Calculated properties

monoclinic TiSnPt2S8 [No. 12] by GFN1-xTB (tight binding) (remark: doubtful) → me* 0.92 m₀
triclinic Cu2AlGaSSe3 [No. 1] by r²SCAN → me* 0.15 m₀